Computed values

Q: What does DFT (r2SCAN) give for the (101) surface of La7BiTa8O8N16 (Fmm2) (remark: may be polar)?
A: The surface energy γ is 1.53 J m⁻².

Q: What does DFT (r2SCAN) give for In$_{13}$Co$_{4}$ (001) (C2/m)?
A: The surface energy γ is 0.54 J m⁻².

Task: estimate the DFT (r2SCAN) result for the (001) surface of SrTa2Ir2 (I4/mmm).
Answer: surface energy γ 1.30 J m⁻²

Q: What does DFT (r2SCAN) give for the (30-1) surface of YSc3O6 (P21/m)?
A: The surface energy γ is 1.20 J m⁻².

Task: estimate the r²SCAN+rVV10 result for the (011) surface of NiGeSb (Pbca) (no spin).
Answer: surface energy γ 1.17 J m⁻²

Task: estimate the r²SCAN+rVV10 result for In$_{7}$YSe$_{20}$ (010) (Cm).
Answer: surface energy γ 0.54 J m⁻²

Task: estimate the DFT (r2SCAN) result for Hf$_{2}$YB$_{6}$ (11$\bar{2}$6) (P6/mmm).
Answer: surface energy γ 2.87 J m⁻²

Task: estimate the DFT (r2SCAN) result for the (111) surface of purple plague (Al$_{2}$Au) (Fm$\bar{3}$m).
Answer: surface energy γ 1.21 J m⁻²

Task: estimate the DFT (r2SCAN) result for the (112) surface of TaB (I41/amd).
Answer: surface energy γ 3.22 J m⁻²

Task: estimate the r²SCAN+rVV10 result for BaCsI$_{3}$ (111) (Pnma).
Answer: surface energy γ 0.25 J m⁻²

Q: What does DFT (r2SCAN) give for the (10-12) surface of LaScCu2Si2 (P-3m1)?
A: The surface energy γ is 1.26 J m⁻².

Q: What does DFT (r2SCAN) give for Ru$_{2}$SrB$_{2}$ (100) (Fddd)?
A: The surface energy γ is 1.68 J m⁻².

Task: estimate the DFT (r2SCAN) result for Zn$_{2}$CdMg$_{2}$S$_{5}$ (001) (I$\bar{4}$m2).
Answer: surface energy γ 0.71 J m⁻²

Task: estimate the DFT (r2SCAN) result for the (001) surface of LaPdSb2 (P4/nmm).
Answer: surface energy γ 0.90 J m⁻²

Task: estimate the DFT (r2SCAN) result for BeCo$_{2}$ (107) (I4/mmm).
Answer: surface energy γ 2.73 J m⁻²

Q: What does r²SCAN+rVV10 give for Au$_{7}$Pd (111) (Fm$\bar{3}$m)?
A: The surface energy γ is 1.32 J m⁻².

Task: estimate the DFT (r2SCAN) result for Zr$_{8}$C$_{4}$N$_{3}$ (010) (C2/m).
Answer: surface energy γ 1.71 J m⁻²

Q: What does DFT (r2SCAN) give for the (112) surface of TmCu2Ge2 (I4/mmm)?
A: The surface energy γ is 1.29 J m⁻².

Q: What does r²SCAN+rVV10 give for the (01-18) surface of Dy3Se2 (R-3m)?
A: The surface energy γ is 1.03 J m⁻².

Q: What does DFT (r2SCAN) give for Hf$_{4}$C$_{3}$N (01$\bar{1}$8) (R$\bar{3}$m)?
A: The surface energy γ is 1.81 J m⁻².

Q: What does r²SCAN+rVV10 give for the (101) surface of AgMgGaTe3 (Cc)?
A: The surface energy γ is 0.44 J m⁻².

Q: What does DFT (r2SCAN) give for CuLi$_{2}$Ge$_{2}$ (10$\bar{1}$1) (R$\bar{3}$m) (remark: perhaps lowered by a distortion)?
A: The surface energy γ is 0.26 J m⁻².

Q: What does DFT (r2SCAN) give for Mo$_{2}$K$_{2}$O$_{7}$ (001) (P$\bar{1}$)?
A: The surface energy γ is 0.25 J m⁻².

Q: What does DFT (r2SCAN) give for Ga$_{3}$Ag$_{2}$La (11$\bar{2}$0) (P6/mmm)?
A: The surface energy γ is 0.79 J m⁻².